Ga vacancy with added 3 H near the interface of amorphous Al$_{2}$O$_{3}$ on amorphous InGaZnO$_{4}$, 2.2 Å into the amorphous InGaZnO4 from interface 1
functional: hybrid DFT (HSE06)
remark: one site in one model; a metastable level; the glass itself may hold the carrier; includes a wider rearrangement of the stack; this method missed its lab check
thermodynamic charge-state transition energy (+2/+1) measured from the valence band top of amorphous InGaZnO$_{4}$: 2.19 eV

nitrogen substituting for oxygen near the interface of amorphous SiO$_{2}$ on amorphous InGaZnO$_{4}$, model 2, 6.4 Å into the amorphous InGaZnO4 from interface 1
functional: TASK
remark: one site in one model; the glass itself may hold the carrier; includes a wider rearrangement of the stack; an unsure charge correction; the same calculation in HSE06 missed its lab check
thermodynamic charge-state transition energy (+5/+4) measured from the valence band top of amorphous InGaZnO$_{4}$: 0.02 eV

O_i point defect near the interface of a-HfO$_{2}$ on a-InGaZnO$_{4}$, 1.1 Å into the amorphous HfO2 from interface 2, bonded to 1 Hf + 1 O + 1 Zn at charge +2, bonded to 3 Hf at charge -2
functional: TASK
remark: one site in one model; a metastable level in HSE06; the glass itself may hold the carrier; the same calculation in HSE06 missed its lab check
thermodynamic charge-state transition energy (-1/-2) measured from the valence band top of amorphous InGaZnO$_{4}$: 0.91 eV